Simulation summary

Compound & Case & Theory & Remark & s contribution to the local spin moment in the PAW sphere [electrons] & Spin-up minus spin-down p occupancy of the atom's PAW sphere [electrons] & net spin of d character in the atom's projector augmented-wave sphere [electrons] \\
\hline
amorphous form of InGaZnO₄ & In atom (neighbours O at 2.05, 2.07, 2.13, 2.15 and 2.20 Å; nearest metal Zn at 3.03 Å; 4.75 Å from the defect) at an O vacancy (charge +1; the missing O was bonded to 2 In and 2 Zn; nearest metals In at 2.1 Å, Zn at 2.4 Å, In at 2.4 Å, Zn at 2.8 Å and Zn at 3.8 Å) & LAK on r2SCAN geometries & a learned potential made the glass; it may ionize in a larger cell; this form is never the stable one in HSE06 & 0.006 & 0.001 & 0.000 \\